First-principles data

With r2SCAN+rVV10, we obtain for manganese on the tungsten site (MnW) in 2H-tungsten disulfide a distance from the Mn atom to its nearest neighbour, S (charge 0) of 2.29 Å, a displacement of the Mn atom from the lattice site (charge 0) of 0.12 Å, a distance from the Mn atom to its nearest neighbour, S (charge -1) of 2.30 Å, a displacement of the Mn atom from the lattice site (charge -1) of 0.12 Å, a distance from the Mn atom to its nearest neighbour, S (charge -2) of 2.27 Å and a displacement of the Mn atom from the lattice site (charge -2) of 0.24 Å.